Q: What does PBE+rVV10L give for In2GeSiO7 (space group Cm) (remark: doubtful: it includes the strain energy of another functional's geometry)?
A: The formation energy is -1.99 eV atom⁻¹.

Task: estimate the optB88-vdW result for an atomically thin sheet of BiSbS3 (strained +0.8% along both in-plane axes) (remark: doubtful).
Answer: ionization energy 6.56 eV

Task: estimate the PET-OMat-S+D3(BJ) (machine-learned potential) result for WMo3S5Se3 (space group Pm).
Answer: lowest Γ-point phonon frequency excluding acoustic modes (imaginary reported as negative) 25.68 1/cm

Q: What does HSE06@PBE give for Y3GeN3O2 (space group Fmm2) (lattice fixed to that of La3GeN3O2) (remark: doubtful: a control may not isolate what it is meant to, or may not be quite as described)?
A: The calculated bandgap is 3.74 eV.

Task: estimate the DFT-PBE result for SnGeSi8 (space group R3m).
Answer: lattice constant a 3.962 Å, lattice constant c 48.71 Å, ρ_calc 3.129 g cm⁻³ and mean NN distance 2.393 Å

Task: estimate the DFT-r2SCAN result for CdSnSe2 (space group P4/mmm) (lattice fixed to that of SnGeSe2).
Answer: electronic density of states near the Fermi level (within about 0.2 eV) 0.169 states/eV per atom and mean Fermi speed 7.456 10⁵ m/s

Q: What does PET-MAD-S 1.6 (machine-learned potential) give for W6BaO18 (space group P6mm) ((0001) biaxial strain, ε = -3%)?
A: The average volume per atom is 13.6 Å³/atom.

Task: estimate the DFT-PBE result for Ti2BiScO6 (space group R3).
Answer: average volume per atom 12.2 Å³/atom